First-principles data

compound & space group & method & result \\
\hline
monoclinic C6H8AgBrN2 & P21/c, No. 14 & r2SCAN+rVV10 & layer thickness between outermost nuclei 7.44 Å; layer spacing in the crystal 6.18 Å; shortest contact between layers 2.34 Å \\
orthorhombic niobium trisulfide & Cmcm, No. 63 & r2SCAN+rVV10 & layer thickness between outermost nuclei 5.87 Å; layer spacing in the crystal 8.95 Å; shortest contact between layers 3.54 Å \\
PdF2 & P21/c & r2SCAN+rVV10 & layer thickness between outermost nuclei 2.14 Å; layer spacing in the crystal 3.80 Å; shortest contact between layers 2.82 Å \\
hexagonal CrSeS & P63mc, No. 186 & r2SCAN+rVV10 & layer thickness between outermost nuclei 3.03 Å; layer strain when freed -0.2 %; layer spacing in the crystal 6.24 Å; shortest contact between layers 3.71 Å \\
trigonal silver vanadium sulfide AgV2S4 & P3m1, No. 156 & r2SCAN+rVV10 & layer thickness between outermost nuclei 10.16 Å; layer strain when freed 0.0 %; layer spacing in the crystal 13.18 Å; shortest contact between layers 3.51 Å \\
trigonal HfTeSe & P3m1, No. 156 & r2SCAN+rVV10 & layer thickness between outermost nuclei 3.29 Å; layer strain when freed 0.0 %; layer spacing in the crystal 6.51 Å; shortest contact between layers 3.92 Å \\
FeSe2 & Cmce & r2SCAN+rVV10 & layer thickness between outermost nuclei 2.77 Å; layer spacing in the crystal 5.77 Å; shortest contact between layers 3.49 Å \\
monoclinic barium palladium arsenide Ba6PdAs2 & C2/m, No. 12 & r2SCAN+rVV10 & layer thickness between outermost nuclei 3.61 Å; layer spacing in the crystal 7.67 Å; shortest contact between layers 4.94 Å \\
hexagonal niobium disulfide & P-6m2, No. 187 & r2SCAN+rVV10 & layer thickness between outermost nuclei 3.12 Å; layer strain when freed 0.0 %; layer spacing in the crystal 6.09 Å; shortest contact between layers 3.51 Å \\
tetragonal barium iridium germanide BaIrGe & P4/nmm, No. 129 & r2SCAN+rVV10 & layer thickness between outermost nuclei 5.53 Å; layer strain when freed 0.0 %; layer spacing in the crystal 9.62 Å; shortest contact between layers 4.97 Å \\
rhombohedral chromium diselenide & R3m, No. 160 & r2SCAN+rVV10 & layer thickness between outermost nuclei 3.15 Å; layer spacing in the crystal 6.42 Å; shortest contact between layers 3.79 Å \\